Computed values

According to HSE06 ΔSCF on r2SCAN geometries, the metal atom (of those within 4 Å) whose 1s level changes most at interstitial H (charge +1) in amorphous form of Ga2O3 (remark: not checked against measurements; a learned potential made the glass; some sites include a lasting rearrangement of the glass) has a 1σ spread of the Ga 2p core-level binding-energy shift over 31 sites where that atom is Ga of 0.32 eV.
According to r2SCAN ΔSCF, the metal atom (of those within 4 Å) whose 1s level changes most at interstitial H (charge +1) in amorphous In-Ga-Zn-O (In:Ga:Zn = 1:2:1) (remark: not checked against measurements; a learned potential made the glass; some sites include a lasting rearrangement of the glass) has a 1σ spread of the Ga 2p core-level binding-energy shift over 9 sites where that atom is Ga of 0.33 eV, a 1σ spread of the In 3d core-level binding-energy shift over 10 sites where that atom is In of 0.34 eV and a 1σ spread of the Zn 2p core-level binding-energy shift over 13 sites where that atom is Zn of 0.32 eV.
At the HSE06 ΔSCF on r2SCAN geometries level, the nearest metal to an H on metal at an O vacancy holding one H (charge -1; with two electrons trapped on metals) in amorphous Ga-Zn-O with Ga:Zn = 5:1 (remark: not checked against measurements; a learned potential made the glass; some sites include a lasting rearrangement of the glass) shows a 1σ spread of the Ga 2p core-level binding-energy shift over 21 sites where that atom is Ga of 0.27 eV.